OFR2 gives the point defect Si_{As} in MgNi2AsO6 (R3, #146) (1-in-4 replacement) (remark: doubtful: it includes the strain energy of another functional's geometry) a substitution energy of -3.86 eV.

r²SCAN+rVV10 gives the point defect Mg_{Al} in D0c Pt3Al (1-in-8 replacement) a substitution energy of 0.66 eV.